First-principles data

With rVV10, we obtain for HfTaTi2Se8 (Cm) a volume of 23 Å³/atom. Calculations on ordered Sn0.25Ge0.75S0.25Te0.5Se0.25 (P1) with HSEsol (remark: doubtful: it includes the strain energy of another functional's geometry) yield an energy of mixing from SnGe3STe3 and SnGe3SSe3 in the Pm structure of -2.175 meV/atom.